Calculated properties

* Ti4Ni7AgAl4 (P-43m): r2SCAN meta-GGA (remark: doubtful) alloy formation enthalpy from the Fm-3m parent compounds TiAg2Al and TiNi2Al 33.10 meV/atom